crystal & space group & system & theory & remark & result \\
\hline
the gas-phase dissociation SiH2(OH)2 → SiH2(OH) + OH & - & - & r2SCAN-D4//ωB97X-D3(BJ) & not checked against measurements & bond dissociation energy (BDE) at 0 K 5.35 eV \\
reconstructed bare β-Si3N4(0001) after substitution of Cl for N (1.3 N sites per nm², 3 Cl per site) & - & lateral cell area of 1.50 nm² & r2SCAN+rVV10 & a rebuilt layer, which a real surface needn't reach & average Bader charge on added Cl atoms coordinated to 1 Si -0.78 e; d_Cl-Si (avg.), added Cl bound to 1 Si 2.029 Å \\
the reaction Ru(cyclo[C(CHCH3)CHCHCHCH])* → Ru* + cyclo[C(CHCH3)CHCHCHCH]* on Ru/Si-terminated CsCl-type RuSi(110) & - & - & r2SCAN+rVV10//rev-vdW-DF2 & this method puts whole depositions too far uphill & ΔEr (each adsorbed species calculated separately) 1.38 eV \\
elementary step Al(CH3CH(CH2)CH3)2(Me-amd)* → Al(CH3CH(CH2)CH3)(Me-amd)* + CH3CH(CH2)CH3* over IrAl(110) with mixed Al/Ir termination & - & Me-amd: N,N'-dimethylacetamidinate & rev-vdW-DF2 & this method puts whole depositions too far uphill & ΔEr (each adsorbed species calculated separately) -0.58 eV \\
adsorbate-free Si(001)-(2×1) strained biaxially by +3.0% in the surface plane & - & reaction SiH3CH3(g) → SiH2CH3* + H* (dissociative adsorption) at the two atoms of one dimer (bare Si and bare Si), 2.51 nm² slab cell & r2SCAN+rVV10 & not checked against measurements & ΔE_ads before reaction (negative if bound) -0.62 eV; product energy referenced to the separated reactants -2.40 eV \\
HfO2:Ce (Pca2₁, Ce on 3.12% of cation sites) & - & zero stress, single Hf31CeO64 SQS cell, homogeneous polarization switching with polar and spacer layers interchanged & r2SCAN+rVV10 & not checked against measurements; another path to the same state is lower & polarization reversal barrier 88.3 meV per formula unit \\
gaseous Ru(OMe)⁺ & - & quintet, cation of: methoxoruthenium & r2SCAN-D4//ωB97X-D3(BJ) & - & triplet energy relative to the quintet (without ZPE) 0.35 eV \\
Ru in place of one Si atom in the top plane of the Si-terminated hexagonal MoSi2(10-11) surface & - & - & rev-vdW-DF2 & metastable, as a structure with a displaced host atom lies lower & height h of Ru above the top atoms of the bare surface 0.02 Å; shift of Ru from its lattice site 0.29 Å; Ru–Si NN distance 2.31 Å; Ru–Mo NN distance 2.58 Å; partial charge on Ru from Bader analysis -0.47 e; maximal displacement magnitude among host atoms 0.22 Å \\
gaseous tetraethoxotitanium (Ti(OEt)4) & - & C atom (bonded to 2 H, O and C; one of 4 alike), isolated gas-phase molecule & r2SCAN on r2SCAN+rVV10 geometries & - & initial-state Bader charge of C (no core hole) 0.57 e; QTAIM charge of C in the presence of the core hole, including the hole's charge -0.52 e; spread of initial-state C 1s binding-energy shifts over like sites (maximum minus minimum) 0.27 eV \\
InGaZnO4 & P2/m, #10 & point defect Pt_Ga, cation-ordered cell, M = 0 μB at charge +1, M = 1 μB at charge 0 & DD-r2SCAN & a lower electronic state was found; such values missed their lab check & Franck–Condon relaxation energy in charge state +1 after a vertical transition from charge state 0 1.17 eV; Huang-Rhys parameter for charge state +1, from the relaxed geometry of charge state 0 25; effective phonon energy at charge +1, +1/0 configuration coordinate 43 meV; Franck–Condon relaxation energy in charge state 0 after a vertical transition from charge state +1 1.19 eV; Huang-Rhys parameter for charge state 0, from the relaxed geometry of charge state +1 29; effective phonon energy at charge 0, +1/0 configuration coordinate 36 meV \\
O-precovered Ru(0001) (3.9 O per nm²) with adsorbed CHOH & - & simulation cell of 1.02 nm² in the surface plane & RPBE//rev-vdW-DF2 & the same calculation in rev-vdW-DF2 missed its lab check on clean surfaces & reaction energy to form it from the gases CH4, H2O and H2 2.01 eV \\
a free-standing (010) film of 6 cation layers cut from polar orthorhombic (Pca21) Hf0.5Zr0.5O2 & - & polar axis c, Hf and Zr in alternate planes, with 2 × (O replaced by 2 F) on each face per 27 Å² cell & r2SCAN+rVV10 & not checked against measurements; it may have no barrier to the lower form; only metastable; the k-mesh can miss a band edge & mean ionization potential (IP) of the top and bottom surfaces 7.69 eV; mean of the top- and bottom-surface EAs 3.26 eV; calculated Eg (counting any surface states) 4.43 eV \\
oxidative addition Mo(CO)5(g) + H2O(g) → MoH(OH)(CO)5(g) & - & - & transition-state theory with Eckart tunneling on r2SCAN-D4//ωB97X-D3(BJ) & the same calculation in ωB97M-V missed its lab check on rates; may be far slower at low pressure & log₁₀ of the rate coefficient in cm³ molecule⁻¹ s⁻¹ at 100 °C in the high-pressure limit -26.1; log₁₀ of the rate coefficient in cm³ molecule⁻¹ s⁻¹ at 200 °C in the high-pressure limit -23.3; log₁₀ of the rate coefficient in cm³ molecule⁻¹ s⁻¹ at 300 °C in the high-pressure limit -21.4; log₁₀ of the rate coefficient in cm³ molecule⁻¹ s⁻¹ at 400 °C in the high-pressure limit -20.0 \\
hydrogenated amorphous SiCN with 21 atomic percent hydrogen (simulated as Si46N32C26H28) & - & one He atom, TS, one cell's bottleneck, 9 Si/4 C/5 N ring, center 1.49 Å from nearest pristine-glass atom, min. contact 1.72 Å (He–H) & r2SCAN+rVV10 & the glass is a bond-switching model & maximum guest harmonic frequency in the frozen-host approximation 510 cm^-1; 2nd highest harmonic frequency from the guest-only partial Hessian 440 cm^-1 \\
CF3COOH/anatase TiO2(101) adsorption system with a bare substrate & - & molecular adsorption, coverage 0.86 nm⁻² & r2SCAN+rVV10 & - & shortest O-Ti bond length between adsorbate and surface 2.14 Å; shortest H···O hydrogen-bond distance in O-H···O, adsorbate as donor 1.45 Å; largest Δr(O–H) upon adsorption 0.082 Å; largest Δr(C–O) upon adsorption -0.057 Å; largest Δr(C–F) upon adsorption -0.013 Å \\
Ca2HfO4 member of the Ruddlesden-Popper homologous series & - & Pbca (No. 61), (001) film strained biaxially by -2% & LDA & not checked against measurements & total-energy difference (strained minus stress-free cell) 69.3 meV per formula unit; ⟨σ∥⟩ (tension positive) -4.9 GPa \\
monoclinic HfO2 & P21/c & N on O's site next to N on O's site, charge +3, at a 3-fold site of O, C1 symmetry, atom: one of the defect's two N, with 1 N and 3 Hf as neighbours & r2SCAN & - & Einstein frequency along the stiffest axis (all other atoms fixed) 1337 cm^-1; single-atom vibrational frequency along the axis of intermediate stiffness with all other atoms frozen 442 cm^-1; Einstein wavenumber along the softest principal axis (all other atoms fixed) 312 cm^-1 \\
4H-SiC(0001) slab with every top-layer silicon atom terminated by one OH group & - & reaction O-H* + MoO2Cl2 → O-MoO2Cl* + HCl, 0.98 nm² slab cell, gas phase at 10 Pa & transition-state theory on r2SCAN+rVV10 & not checked against measurements; on the hexagonally stacked one of this polytype's two terraces & Arrhenius activation energy for desorption of the gaseous product at 250 °C 0.26 eV; log10 of the frequency factor for desorption of the gaseous product in s⁻¹ at 250 °C 14.4; log10 of the first-order rate constant for desorption of the gaseous product in s⁻¹ at 250 °C 11.9 \\
gaseous BH(OH2) & - & name: aquahydridoboron & PBE0-D3(BJ)//ωB97X-D3(BJ) & not checked against measurements; a structure keeps a stray imaginary mode; the neutral has a lower form; more diffuse functions might bind the anion more & EA_ad (anion is a loosely bound fragment complex) 3.71 eV \\
gaseous TaCl5(C2H4) & - & name: pentachloro(ethylene)tantalum & ωB97M-V without VV10//ωB97X-D3(BJ) & not checked against measurements & static electronic polarizability (αxx + αyy + αzz)/3 21.2 Å3 \\
aqueous [Fe(NO2)(H2O)5]²⁺ & - & pentagonal bipyramidal, sextet, ligand bound by 2 O; ligand, in any protonation state: nitrite & ωB97M-V/SMD//B3LYP-D4 with no outer waters & - & HOMO energy level (E_HOMO) -10.848 eV; lowest virtual orbital energy εL (possibly a diffuse state) -2.268 eV; continuum solvation energy -995.5 kJ mol⁻¹; dipole moment μ about the centre of mass 16.60 D \\
bare tungsten(110) & - & reaction Mo(PhEt)2 → C16H19Mo* + H* (by C-H scission; Mo(PhEt)2 = bis(ethylbenzene)molybdenum) at a full inhibitor layer of bis(dimethylamino)dimethylsilane (bound by SiMe2(NMe2)2 → SiC4H12N* + C2H6N*; 1.3 per nm²), lateral cell area: 1.48 nm² & r2SCAN+rVV10 & not checked against measurements; a structure isn't fully relaxed; the inhibitors move aside, over an unknown barrier & apparent activation energy relative to the separated reactants 0.55 eV; transition-state energy difference between the inhibited and uninhibited surfaces (inhibited − uninhibited, each at its best site) 4.46 eV; reaction energy from the separated reactants to the adsorbed products -0.92 eV \\
hydroxylated α-Al2O3 (0001) facet with bridge-bonded OH at a surface concentration of 15.3/nm² & - & surface Al atom (bonded to 5 O; 1.4 Å below the adsorbate-free surface's top heavy atom) beside the adsorbed product of the step O-H* + MoCl5 → O-MoCl4* + HCl, θ = 0.73 nm⁻² & r2SCAN+rVV10 & the product may have lower forms & d_min(Al–O) 1.79 Å; distance from Al to its farthest bonded O neighbor 1.88 Å \\
gallium zinc oxide (amorphous, 1 Ga per 2 Zn) & - & O atom (neighbours Zn at 1.90 Å (which has 4 O), Ga at 1.97 Å (5 O), Zn at 2.02 Å (4 O), Zn at 2.24 Å (4 O)), melt-quench model no. 2, without defects & LAK ΔSCF on r2SCAN geometries & not checked against measurements; a learned potential made the glass & O 1s XPS binding energy shift vs. the mean over O atoms in the defect-free film 0.22 eV \\